Calculated properties

According to r2SCAN+rVV10, the (111) surface plane of orthorhombic Na₅WO₄N in Cmc2₁ (remark: may be polar) has a surface energy of 0.9 J/m².
At the r2SCAN+rVV10 level, the (10-10) surface of Zn5TeSe4 in P3m1 shows a surface energy of 0.5 J/m².
According to r2SCAN, the (012) surface of Sc9Ni5Ge8 in Immm (no spin) has a surface energy of 1.6 J/m².
At the r2SCAN level, the (301) surface plane of tetragonal V₈Ni in I4/mmm (nonmagnetic calculation) shows a surface energy of 2.8 J/m².
At the r2SCAN level, the (112̄8) surface plane of hexagonal HfMoC₂ in P6₃/mmc shows a surface energy of 3.0 J/m².
At the r2SCAN level, the (001) surface plane of tetragonal LaYMn₄Si₄ in P4/mmm shows a surface energy of 1.5 J/m².
At the r2SCAN level, the (100) surface plane of chalcopyrite AuInSe₂ (remark: perhaps lowered by a distortion) shows a surface energy of 0.1 J/m².
According to r2SCAN, the (011) surface of CuSnON in Pmc21 has a surface energy of 0.7 J/m².
According to r2SCAN+rVV10, the (100) surface plane of orthorhombic Nb₈Mo in Fmmm has a surface energy of 2.6 J/m².
According to r2SCAN, the (110) surface of Cu3TaTe2Se2 in Cmm2 has a surface energy of 0.4 J/m².
At the r2SCAN level, the (112) surface plane of tetragonal ScCu₂ in I4/mmm shows a surface energy of 1.5 J/m².
According to r2SCAN, the (11-21) surface of Y3Ga3Al2SnO14 in P321 has a surface energy of 1.2 J/m².
At the r2SCAN level, the (010) surface plane of double perovskite La₂MnTiO₆ shows a surface energy of 1.1 J/m².
According to r2SCAN, the (100) surface plane of tetragonal Na₅Gd₄Si₄O₁₆F in I4̄ has a surface energy of 0.8 J/m².
According to r2SCAN, the (101) surface plane of tetragonal BaPdIn₆ in P4/mmm has a surface energy of 0.7 J/m².
At the r2SCAN level, the (001) surface plane of monoclinic Sr₂Ni in C2/m shows a surface energy of 0.3 J/m².
According to r2SCAN+rVV10, the (001) surface plane of tetragonal rubidium tetrafluoroaluminate in P4/mbm (remark: may be polar) has a surface energy of 2.6 J/m².
According to r2SCAN, the (310) surface of BiScO4 in I41md (remark: may be polar) has a surface energy of 1.2 J/m².
According to r2SCAN, the (103) surface of CaCo2As2 in I4/mmm has a surface energy of 0.8 J/m².
According to r2SCAN, the (201̄) surface plane of monoclinic Al₄SiO₈ in C2/m has a surface energy of 1.2 J/m².
According to r2SCAN, the (201̄) surface plane of monoclinic V₂WO₈ in Cm (remark: may be polar) has a surface energy of 0.7 J/m².
At the r2SCAN level, the (0001) surface of Mg2Ga2Te5 in P-3m1 shows a surface energy of 0.0 J/m².
According to r2SCAN+rVV10, the (210) surface plane of cubic Ga₃AlSb₄ in P4̄3m has a surface energy of 0.9 J/m².
At the r2SCAN+rVV10 level, the (102) surface plane of monoclinic TlYP₂Se₆ in P2₁ shows a surface energy of 0.4 J/m².
At the r2SCAN+rVV10 level, the (100) surface of Zn2SiTe4 in I-42m shows a surface energy of 0.4 J/m².
At the r2SCAN level, the (010) surface of AgZnGaTe3 in Cm shows a surface energy of 0.3 J/m².
At the PBEsol level, the (02-27) surface of Ti4V3 in R-3m shows a surface energy of 2.0 J/m².
At the r2SCAN level, the (130) surface plane of orthorhombic Hf₃SiN in Cmcm shows a surface energy of 1.8 J/m².
At the r2SCAN+rVV10 level, the (111) surface plane of orthorhombic Pd₃S in Cmcm shows a surface energy of 1.4 J/m².
At the r2SCAN level, the (10-12) surface of Ti10Si3As3 in P-62m shows a surface energy of 1.8 J/m².
At the r2SCAN level, the (10-11) surface of Ba2BiSbO6 in R-3 shows a surface energy of 0.8 J/m².
According to r2SCAN, the (331) surface plane of cubic Pd₂ZrIn in Fm3̄m has a surface energy of 1.5 J/m².